Ga4 Ta2 Zr1 (I4/mmm, #139) by optB88-vdW (remark: doubtful: it includes the strain energy of another functional's geometry) → enthalpy of formation -0.32 eV/atom
strontium metatantalate (Pbam, #55) by DFT (PBEsol) → enthalpy of formation -3.06 eV/atom
ordered Ba<sub>0.25</sub>Sr<sub>1.75</sub>Au (P3m1, #156) by DFT (r2SCAN) → enthalpy of formation -0.55 eV/atom
In2Al5P3As4 (R3m) by hybrid DFT (HSE06) → enthalpy of formation -0.55 eV/atom